r²SCAN+rVV10 run on stibnite (antimony(III) sulfide), arsenic interstitial defect finished: Bader charge on As for defect charge state q = +5 = 0.82 e, Bader charge on As for defect charge state q = +3 = 0.67 e, Bader charge on As for defect charge state q = +1 = 0.51 e, Bader charge on As for defect charge state q = -1 = -0.11 e, Bader charge on As for defect charge state q = -3 = -0.13 e
r2SCAN run on B-Ta2O5 (C2/c), As on O's site, on the 8f site with 2 Ta neighbours at a mean 1.92 Å finished: Bader charge on As for defect charge state q = +7 = 2.92 e